Within r²SCAN+rVV10, orthorhombic K<sub>2</sub>Cu<sub>2</sub>Te<sub>5</sub> (No. 63) is found to have an elongation of the equilibrium shape of 1.14, a flatness of the equilibrium shape of 1.07, a share of the equilibrium shape on its main form of face of 30 %, a mean surface energy of the equilibrium shape of 0.39 J/m², a formation energy of a 5 nm particle of -0.419 eV per atom and a sphericity of the equilibrium shape of 0.96.

monoclinic BaPt<sub>2</sub>Pb<sub>2</sub> (No. 11) was studied in r2SCAN, where its density equals 12.00 g/cm³, its energy above competing phases equals -44 meV/atom, its cohesive energy equals 4.46 eV/atom and its states at Fermi level equals 0.42 per eV per atom.

orthorhombic La<sub>9</sub>Ni<sub>5</sub>O<sub>19</sub> (No. 42) was studied in r2SCAN, where its calculated band gap equals 0.61 eV.

Within r2SCAN, RhPtBe2 (Fm-3m) is found to have a bulk modulus of 234 GPa.

Within r2SCAN, an orthorhombic Pd<sub>5</sub>Sn<sub>2</sub>(001) slab (No. 62) is found to have a work function of 4.46 eV.

Within RPBE, a monoclinic MgAg<sub>2</sub>Cd<sub>2</sub>(11-2) slab (No. 12) (remark: relaxed again to a volume 8% larger than its try's) is found to have an adsorption energy of O by RPBE of 0.61 eV, an adsorption energy of CO by RPBE of -0.18 eV and an adsorption energy of O less that of CO by RPBE of 0.79 eV.

Within the study of doping limits (r²SCAN, against HSE06's band edges), rhombohedral HgIn<sub>4</sub>As<sub>4</sub>Se (No. 160) is found to have a n-type doping limit below the conduction-band bottom of -0.727 eV and a p-type doping limit above the valence-band top of 0.71 eV.

a tetragonal KSrBiWO<sub>6</sub>(111) slab (No. 134) was studied in r2SCAN (remark: may be polar), where its surface energy equals 0.92 J/m².